When BeScSi in P6$_3$/mmc is calculated with derived from the RPA on formation and cohesion (on PBEsol's orbitals), the mass-specific heat of formation −ΔH$_f$/m from the RPA is 2.124 kJ/g.
When B$_4$TiZr in P6/mmm is calculated with derived from the RPA on formation and cohesion (on PBEsol's orbitals), the mass-specific heat of formation −ΔH$_f$/m from the RPA is 3.325 kJ/g.
We ran derived from the RPA on formation and cohesion (on PBEsol's orbitals) on YCo2Si2 in I4/mmm and found that its mass-specific heat of formation −ΔH$_f$/m from the RPA is 1.422 kJ/g.